Calculated properties

According to PW91, alumina in R3m (+2.4% axial strain in the [0001] direction) has a reciprocal of the direction-averaged inverse hole effective mass of 0.766 mₑ, a strain energy per atom of 5.383 meV per atom and an applied uniaxial stress (σ > 0 for tension) of 7.933 GPa.
According to GGA-PBE, In₂AlN₃ in P-3m1 (+1.2% axial strain in the [11-20] direction) has a reciprocal of the direction-averaged inverse hole effective mass of 0.635 mₑ.